[DFT-r2SCAN] Ga2O3 (space group R-3c), corundum-type structure, in tension along [2-1-10], other stresses relaxed: minimum acoustic wave modulus ρv_min² (7.5% strain in tension) = 32.6 GPa, minimum acoustic wave modulus ρv_min² (10% strain in tension) = 10.5 GPa
[DFT-r2SCAN] Nb (niobium) (space group Im-3m, cubic), sheared along [11-1] on (112), cell otherwise free to relax: strain perpendicular to the slip plane at a shear strain of 1.4% = 0.6 %, strain perpendicular to the slip plane at a shear strain of 3.5% = 1.3 %
[RPBE//rev-vdW-DF2] Ru(acac)3* -> Ru(acac)2* + acac* on Ru(0001), CO precoverage 5.7 per nm², 1.59 nm² cell, acac: acetylacetonate (remark: the path may rise further; only an estimate, as no saddle converged; the reactant is unbound in this method, so this means little): energy barrier for the surface reaction from the adsorbed initial state = 1.78 eV
[DFT-r2SCAN] H interstitial in the interfacial region of amorphous Al2O3 on the (-201) surface of β-Ga2O3, 4.3 Å into the β-Ga2O3 from interface 1, bonded to 1 O at charge +1, bonded to 2 Ga at charge -1, Fermi level at the VBM of β-Ga2O3, against H2 molecules (remark: one site in one model; not checked against measurements): formation energy of the defect with charge q = +1 = -2.10 eV, formation energy of the defect with charge q = -1 = 4.75 eV
[DFT-r2SCAN] an extra Co atom in amorphous La2Hf2O7, charge 0, mean over cells (remark: a learned potential made the glass): QTAIM charge of Co at the transition state of migration = 0.33 e, total magnetization at the diffusion saddle point = 1 μB, distance from Co to its nearest atom at the transition state of migration = 1.96 angstrom, strain energy of the glass at the transition state of migration = 0.75 eV
[one-shot HSE06 on r2SCAN+rVV10 orbitals and geometries] slab model of the monoclinic ZrO2 (001) surface (P21/c, free-standing, 6 cation layers), (2×1) slab cell, clean, 1 La-for-Zr and 1 F-for-O substitutions per 54 Å² surface unit cell, dopants in the surface cation plane (remark: not checked against measurements): ΔE_sol for host + hexagonal La2O3 + HF → La-doped host + monoclinic ZrO2 + H2O = -2.450 eV per La
[ωB97M-V/SMD//B3LYP-D4] intermediate in the aqueous oxidation of the Si-Si bond of Si(OH)3-Si(SiH3)2GeH3 (a cluster model of SiGe) by HO2⁻, 3 further explicit waters, etchant at 1 mol/L, multistep oxidation; at this point: adduct: Wiberg bond order (WBO) of the silicon–silicon bond to the leaving group = 0.77, intrinsic atomic orbital (IAO) charge on the Si center = 1.58 e, q_IAO(leaving Si) = -0.24 e
[r2SCAN on HSE06 geometries] zinc-blende indium phosphide (space group F-43m, cubic), sulfur-vacancy pair (S_P–V_In), charge 0, spin 1, about Cs symmetry, nucleus: S with 3 In at 2.54 to 2.55 Å, part of the defect, 4.33 Å from the atom with the most spin (remark: the ground state is unsure; the isotropic part lacks core polarization): A_iso(³³S) = 0.77 MHz, ³³S axial hyperfine coupling constant b (where A∥ = a + 2b) = 0.36 MHz
[r2SCAN+rVV10//rev-vdW-DF2] decomposition of SiH2I2* to SiHI2* + H* over silicon-terminated Mo3Si(110) with preadsorbed bromine (7.4 atoms/nm²), surface cell area 1.35 nm² (remark: not checked against measurements; the layer rearranges into a higher form than its reference, and a lower one may exist; an adsorbed state may be short-lived): surface reaction energy ΔE, each adsorbate in its own cell = 0.74 eV
[RPBE] a single W adatom on W(110) with Ir in a quarter of its top layer (remark: the same calculation in r2SCAN+rVV10 missed its lab check on metal adatoms; the added element's arrangement is assumed): E_b of the adatom relative to the free atom (negative = bound) = -6.557 eV
[r2SCAN on HSE06 geometries] beta-silicon carbide, gold atom occupying a silicon lattice site, 3C polytype, charge +2, spin 1/2, about C3v symmetry, nucleus: Si with 4 C at 1.87 to 1.88 Å, 5.03 Å from the atom with the most spin, mean of 3 alike: Voronoi atomic spin population ρ = 0.011 electrons
[DFT-r2SCAN] Si (silicon) (space group Fd-3m, cubic), Re_Si at the 60° perfect dislocation, Burgers vector 1/2⟨110⟩, line along ⟨110⟩, glide plane (111), core structure: glide set, with a 5/7 ring and its core atoms paired along the line, one defect per 15.4 Å of line: nearest-neighbor distance of Re in bulk, q = -1 = 2.34 angstrom, Lowdin charge of Re, bulk defect in charge state -1 = 0.06 e